Calculated properties

Compound & System & Functional & Remark & Result \\
\hline
clean distorted cubic TaN(100) surface with an adsorbed Zn_6 cluster & lowest heaped or upright form & GGA-PBEsol & a soft, vacancy-free slab, unlike the real crystal & shortest Zn-Zn distance within the cluster 2.46 Å; shortest distance to a surface N atom 2.13 Å; net Bader charge on the cluster -0.20 e; net Hirshfeld spin moment on the cluster 0.0 μB; adhesion energy against the free cluster frozen in this shape (positive if bound) 4.56 eV \\
a 4-atom Zn cluster on monolayer WS2 & lowest heaped or upright form & r²SCAN+rVV10 & - & shortest Zn-Zn distance within the cluster 2.58 Å; shortest distance to a surface S atom 3.33 Å; net Bader charge on the cluster 0.18 e; net Hirshfeld spin moment on the cluster 0.0 μB; adhesion energy against the free cluster frozen in this shape (positive if bound) 0.54 eV \\
5-atom Zn cluster on CH$_{3}$-terminated Si(111), with one CH$_{3}$ per top-layer Si atom & lowest heaped or upright form & r²SCAN+rVV10 & - & shortest Zn-Zn distance within the cluster 2.56 Å; shortest distance to a surface H atom 2.98 Å; net Bader charge on the cluster 0.06 e; net Hirshfeld spin moment on the cluster 0.0 μB; adhesion energy against the free cluster frozen in this shape (positive if bound) 0.45 eV \\
Zn cluster with 3 atoms on Cu(100) & lowest heaped or upright form & r²SCAN+rVV10 & - & shortest Zn-Zn distance within the cluster 2.56 Å; shortest distance to a surface Cu atom 2.42 Å; net Bader charge on the cluster 0.27 e; net Hirshfeld spin moment on the cluster 0.0 μB; adhesion energy against the free cluster frozen in this shape (positive if bound) 3.78 eV \\
Zn_6 cluster on a 1T-HfS$_{2}$ monolayer & lowest heaped or upright form & r²SCAN+rVV10 & - & shortest Zn-Zn distance within the cluster 2.39 Å; shortest distance to a surface S atom 2.39 Å; net Bader charge on the cluster 1.38 e; net Hirshfeld spin moment on the cluster 0.0 μB; adhesion energy against the free cluster frozen in this shape (positive if bound) 3.33 eV \\
adsorbed zinc cluster of 2 atoms on single-layer MoSe$_{2}$ & lowest flat-lying form & r²SCAN+rVV10 & - & shortest Zn-Zn distance within the cluster 2.73 Å; shortest distance to a surface Se atom 3.12 Å; net Bader charge on the cluster 0.20 e; net Hirshfeld spin moment on the cluster 0.0 μB; adhesion energy against the free cluster frozen in this shape (positive if bound) 0.57 eV \\